DFT results

GaP, (10-10) thin film, about 10 Å thick, with Sb for the outermost P
functional: rSCAN
workfunction: 3.85 eV